First-principles data

Mg on Ga's site with added H near the interface of SiO2 on the polar faces of GaN, 3.5 Å into the GaN from interface 1, the Ga face, (0001), of GaN against SiO2 / r2SCAN meta-GGA (remark: one site in one model; not checked against measurements) / energy change upon passivation, with atoms supplied by or released as H2 molecules and the Fermi energy at the center of the GaN bandgap (negative when exothermic): 0.09 eV
gaseous W(C6H6)2, name: bis(benzene)tungsten / binary-encounter-Bethe (BEB) theory on Hartree-Fock orbitals with an ωB97M-V threshold (remark: not checked against measurements) / total electron-impact ionization cross section Q_ion(8 eV): 3.06 Å² / total electron-impact ionization cross section Q_ion(10 eV): 5.36 Å² / total electron-impact ionization cross section Q_ion(12 eV): 7.87 Å² / total electron-impact ionization cross section Q_ion(15 eV): 11.7 Å² / total electron-impact ionization cross section Q_ion(20 eV): 18.3 Å² / total electron-impact ionization cross section Q_ion(30 eV): 27.6 Å²
bilayer of GaSe-type Ga2SSe (Se-Ga-Ga-S from the bottom) on ZrS2 in AbC AccA stacking, sites lettered from the bottom, anions in capitals, strained to a common lattice / optB86b-vdW (remark: not checked against measurements) / calculated band gap: 0.62 eV
HfZrO4 in Pc, Mg on Hf's site next to a vacancy of O, on the O site with 2 Hf + 1 Zr neighbours at a mean 2.11 Å, net spin 1 μB at charge -1 and 0 μB at charge -2, in a metastable form at charge -2 / HSE06 hybrid DFT / (2-/1-) CTL above the VBM: 4.79 eV / (2-/1-) CTL below the CBM: 0.83 eV
amorphous phase of In-Ga-Zn-O with 1:4:1 cation stoichiometry, Zn atom (bonded to 4 O; 3.31 Å from the defect) at interstitial H (charge -1; as H on metal; nearest metals Ga at 1.6 Å, Zn at 2.7 Å, Ga at 3.1 Å, Ga at 3.2 Å and Zn at 3.3 Å) / HSE06 on r2SCAN geometries (remark: such values missed their lab check; a learned potential made the glass; usually not the lowest form at this charge) / QCC C_Q for Zn-67: 13.2 MHz
an extra Ge atom in amorphous ZrO2, mean over cells' lowest sites / HSE06 on r2SCAN geometries (remark: not checked against measurements; a learned potential made the glass) / (2+/4+) CTL above the VBM: 3.07 eV
OH-terminated α-Al2O3(0001) with 15.3 bridging OH nm⁻², band of the O-H stretch of OH bonded to two Al (the lower in wavenumber of 2 such; 3 modes per cell) at the reacting site before the step Ru(dmbd)(CO)3 → Ru(dmbd)(CO)2* + CO (dmbd = 2,3-dimethylbutadiene), 1.4 nm² cell / rev-vdW-DF2 / bond length averaged over the stretching bonds: 0.972 angstrom
a-GaZnO (Ga:Zn = 1:1), Zn atom (bonded to 4 O; 3.53 Å from the defect) at interstitial H (charge -1; as a hydroxyl; nearest metals Zn at 2.4 Å, Zn at 2.5 Å, Ga at 2.6 Å, Ga at 2.7 Å and Zn at 2.7 Å) / r2SCAN meta-GGA (remark: such values missed their lab check; a learned potential made the glass; metals trap two of the electrons; includes a lasting rearrangement of the glass) / QCC C_Q for Zn-67: 12.7 MHz / electric field gradient asymmetry parameter: 0.24
fluorinated wz-ZnO(10-10), 11.9 F nm⁻², ligand transfer F* + BCl3 → Cl* + BFCl2, which hands Cl to a top Zn atom (originally bonded to 4 F and 1 O; already with 1 Cl in place of as many F), 1.34 nm² cell / RPBE//r2SCAN+rVV10 (remark: not checked against measurements; the surface is metastable, as it has a lower form) / energy of the most stable bound configuration located relative to reactants at infinite separation: -0.62 eV / ΔE (most strongly bound state found → separated products): -0.22 eV
α-cristobalite SiO2(101) with 4.9 single silanols per nm², band of the antisymmetric C-H stretch of CH3 bonded to two Al (the higher in wavenumber of 2 such; one mode per cell) at the reacting site after the step O-SiMe3* + Al2Me6 → O-Al2Me5* + SiMe4 (earlier: SiMe3(NMe2) binds at O-H and loses NMe2 as HNMe2), 1.6 nm² cell / r2SCAN+rVV10 (remark: the product may have lower forms) / bond length averaged over the stretching bonds: 1.093 angstrom / Cartesian IFC between the bonded atoms in the bond direction: 30.7 eV/Å²
interstitial hydrogen near the interface between GeO2 and Ge(001), 0.3 Å into the amorphous GeO2 from interface 2, bonded to 1 O at charge +1, bonded to 1 O at charge -1, Fermi level at the VBM of Ge, against H2 molecules / r2SCAN meta-GGA (remark: one site in one model; the H stays a proton, with its electrons on the stack's own atoms; not checked against measurements) / E_f (q = 0): 0.80 eV
β-Si3N4(0001) surface terminated with 6.0 NH2 and 6.0 NH per nm², band of the antisymmetric N-H stretch of weakly hydrogen-bonded NH2 bonded to Si (5 modes per cell) at the reacting site after the step N-H* + MoF6 → N-MoF5* + HF, 1.5 nm² cell / r2SCAN+rVV10 (remark: such values missed their lab check in r2SCAN+rVV10; other bonds also changed, which the equation doesn't show; the product may have lower forms) / intensity-weighted ⟨ν̃_harm⟩: 3609 cm⁻¹ / harmonic frequency ω of the deuterated analog (D for H): 2659 cm⁻¹
amorphous phase of In-Ga-Zn-O with 4:2:3 cation stoichiometry, In atom (bonded to 5 O; 3.53 Å from the defect) at an O vacancy holding one H (charge -1; as H on metal; the missing O was bonded to 1 In, 1 Ga and 1 Zn; nearest metals Ga at 1.8 Å, Zn at 2.5 Å, In at 2.6 Å, Zn at 3.0 Å and In at 3.5 Å) / r2SCAN meta-GGA (remark: not checked against measurements; a learned potential made the glass; it may ionize in a larger cell; metals trap two of the electrons, and in HSE06 such forms are almost never as stable as charge +1; without the cell's charged background, about 0.2 eV higher per unit of positive charge; with the core hole its sign may differ) / In 1s XPS binding energy shift (initial-state approximation) referenced to the mean of all In sites in the defect-free film: -0.01 eV / initial-state In 1s core-level shift (CLS) from the same atom's binding energy in the pristine structure: 0.10 eV
4H-CSi, B substitutional on C complexed with a Be substitutional on Si, 4H polytype, charge 0, spin 1/2, on the hexagonal site of Si and the quasi-cubic site of C, about Cs symmetry, nucleus: B with 3 Si at 1.93 to 1.96 Å, part of the defect and with the most spin / r2SCAN on HSE06 geometries (remark: this charge is never the stable one; probably depends on the cell's size) / nuclear quadrupole coupling constant of ¹¹B: 5.14 MHz / site spin magnetisation (Voronoi-cell integration): 0.118 electrons
initially bare W(110) after adding 14.2 F per nm², one impact of a neutral 15 eV Ar atom, incident along the normal, aimed at a point 0.1 Å from the middle of the widest gap between the top atoms, on a line that passes 1.92 Å from F 1.6 Å above the top and 1.74 Å from F 1.2 Å above the top, slab at 0 K, depths below the host's highest atom, negative above it / r2SCAN molecular dynamics (remark: one trajectory, not a mean) / ΔPE at 55.1 fs: 6.76 eV / ΔPE at 69.2 fs: 5.58 eV / ΔPE at 82.9 fs: 6.08 eV / ΔPE at 96.1 fs: 5.90 eV / ΔPE at 109.1 fs: 5.65 eV / ΔPE at 150.1 fs: 5.55 eV
an intermediate of the gas-phase ligand exchange Co(acac)2 + AlH(CH3)2 → CoH(acac) + Al(acac)(CH3)2, quartet, with both the old and the new bonds; acac: acetylacetonate / r2SCAN-D4//ωB97X-D3(BJ) (remark: not checked against measurements) / H(298 K) − ΣH(free reactants, 298 K): -138.0 kJ/mol